Calculated properties

tetragonal ordered ZnTe0.5S0.5 (P-4m2, No. 115); WC; mixing enthalpy with respect to F-43m ZnTe and F-43m ZnS 62.90 meV atom⁻¹